First-principles data

RhGaSe3, Sn substituting for Ga in a sheet, 1 in 4 | r²SCAN+D3(BJ) | substitutional energy: 0.89 eV
RuIrNi$_2$Al$_4$ [R$\bar{3}$m, No. 166] | DFT-r2SCAN | unit-cell parameter a: 4.149 Å | lattice parameter c: 20.34 Å
Fe2MnGeN [I4/mcm] | MACE-MPA-0 (machine-learned potential) (remark: not the ground state; without LO-TO splitting) | ω$_{max}$(Γ): 408 cm^-1
Sc$_2$PdCu$_2$, (110)-oriented film, slab thickness of about 12 Å, indexed in the ordered cell, Cu atoms nearest the surface replaced with Ni | DFT-r2SCAN | work function: 3.52 eV